Computed values

| crystal | symmetry | case | method | remark | result |
|---|---|---|---|---|---|
| Cs<sub>4</sub>CdSc<sub>2</sub>Cl<sub>12</sub> | R-3m, no. 166 | shear strain of +2.25% between the [11-20] and [1-100] directions | GGA-PBEsol | doubtful | mean electron mass 1.86 electron masses |
| RuMo4Ni | P3m1 | at 2.5 GPa | SOGGA | - | density of states within about 0.2 eV of the Fermi level 0.939 states/eV per atom |
| MgZn<sub>3</sub>S<sub>2</sub>Se<sub>2</sub> | R3m, no. 160 | - | GGA-PBEsol | - | energy of formation -0.85 eV per atom |
| Cd<sub>3</sub>HgS<sub>4</sub> | Amm2, no. 38 | biaxially strained by -0.75% in the (010) plane | LDA | - | hole mass (harmonic mean over directions) 0.284 m_e; energy relative to the unstrained cell 0.718 meV/atom; mean in-plane stress, positive in tension -0.623 GPa |
| Nb<sub>3</sub>Cr<sub>2</sub>Mo<sub>3</sub> | Immm, no. 71 | - | LDA | - | density of states within about 0.2 eV of the Fermi level 0.588 states/eV per atom |
| CoPdNi<sub>4</sub> | Pm, no. 6 | - | GGA-PBEsol | - | energy of formation 0.05 eV per atom |
| SbVO<sub>4</sub> | I4<sub>1</sub>/a, no. 88 | - | MS-PBEl | doubtful: it includes the strain energy of another functional's geometry | energy of formation -1.74 eV per atom |
| VFePdNi | P2/m, no. 10 | - | WC | - | net moment 0.60 μB per atom |